First-principles data

Ce2LaO3 (P-3m1) was studied in SevenNet-0 (machine-learned potential) (remark: without LO-TO splitting), where its highest optical phonon frequency at Γ equals 350 cm⁻¹.
Al6 Cu5 Ir1 (Pmmm, no. 47) was studied in DFT-r2SCAN, where its crystal density equals 7.154 g cm⁻³, its average nearest-neighbor distance equals 2.554 Å and its mean bond length between the Ir site and its 14 nearest neighbours equals 2.743 Å.